First-principles data

compound; case; method; remark; relative contribution of the named vibration to the band [%]
α-cristobalite SiO2(101) with 4.9 single silanols per nm²; "band of the symmetric Si-C stretch of CH3 bonded to Si (mixed with the symmetric Si-O stretch of O bonded to two Si; one mode per cell) at the reacting site before the step O-SiMe3* + MoO2Cl2 → O-MoO2Cl* + SiMe3Cl (earlier: SiMe3(NMe2) binds at O-H and loses NMe2 as HNMe2), 1.6 nm² cell"; r2SCAN+rVV10; less sure, as it couples to atoms that were held; 72